Simulation summary

Q: What does rev-vdW-DF2 give for Cu3 adsorbed on NH2-terminated α-cristobalite SiO2(101) with 4.9 groups per nm² (most stable cluster geometry obtained, surface reaction not included) (remark: the same calculation in r2SCAN+rVV10 missed its lab check; may include a change of the surface itself; the surface is metastable, as it has a lower form)?
A: The cluster binding energy per atom vs. separated adatoms on the surface (positive = bound) is 1.08 eV, the binding energy of one atom to the rest of the adsorbed cluster, relative to an isolated adatom (positive if bound) is 1.18 eV, the energy per atom relative to the bulk metal is 1.74 eV and the Eb = (E_slab + n E_atom − E_cluster/slab)/n is 1.86 eV.